Calculated properties

DFT-PBEsol gives Mo1 Si2 V2 (P4/mbm) a formation enthalpy of -0.49 eV atom⁻¹. RPA@r2SCAN gives WMoCoAl (F-43m) a formation enthalpy of -0.02 eV atom⁻¹.